| crystal | space group | functional | real part of the dielectric constant at a wavelength of 633 nm | Im(ε) at 633 nm |
|---|---|---|---|---|
| Ir<sub>3</sub>NiRu<sub>2</sub> | C2/m | r2SCAN | -29 | 41 |
| MgPt2Zn2Ga2 | R-3m | r2SCAN | -12 | 8.7 |
| Ge<sub>2</sub>Rh<sub>4</sub>Zn | P4/mmm | r2SCAN | -0.07 | 16 |
| FeZn3 | Pm-3m | r2SCAN | 3.3 | 17 |
| BiSe<sub>2</sub>TeY<sub>4</sub> | P2/m | r2SCAN+rVV10 | 0.66 | 7.1 |
| CoCrMo | Imma | r2SCAN | -2.8 | 39 |
| GaHfRu<sub>2</sub> | Fm-3m | r2SCAN | 15 | 17 |
| BiSn | Fmmm | r2SCAN+rVV10 | -22 | 17 |
| IrRh<sub>2</sub>S<sub>6</sub> | C2/m | r2SCAN | 20 | 12 |
| AuGeTe<sub>2</sub> | Pmm2 | r2SCAN+rVV10 | -21 | 35 |
| PrRe4Si2 | Cmmm | r2SCAN | 10 | 12 |
| SrAg2Sn2 | I4/mmm | r2SCAN | 4.2 | 10 |